Calculations on Ti on Ga's site in zinc-blende GaAs in F-43m (charge -1, spin 1, about Td symmetry, nucleus: As with 3 Ga at 2.42 to 2.43 Å and 1 Ti at 2.54 Å, 2.54 Å from the atom with the most spin, mean of 4 alike) with hybrid DFT (HSE06) (remark: the isotropic part lacks core polarization; in a test radical the isotropic part was over 25% off the all-electron value) yield an isotropic ⁷⁵As hyperfine coupling a of -45.9 MHz and an axial ⁷⁵As hyperfine coupling b (A∥ = a + 2b) of -1.59 MHz.